First-principles data

the RPA on a reaction (on r2SCAN's orbitals) predicts that BiNaO2 (C2/c, monoclinic) has a RPA average voltage vs. Li down to 1.5 V of 1.74 V.